crystal & functional & strain and steric energy penalty [eV per dimer] & ionization energy (IE) [eV] \\
\hline
H–Si–Si–F surface dimer & PBE & 0.13 & 5.50 \\
H3CO–Si–Si(O)(O)–OH dimers & PBE & 0.61 & 4.09 \\